Q: What does DFT-PBE give for monoclinic LaYTaNbO8 (C2, #5) (remark: doubtful: it includes the strain energy of another functional's geometry)?
A: The excess enthalpy over a mechanical mixture of C2 LaYNb2O8 and C2 LaYTa2O8 is 0.180 meV/atom.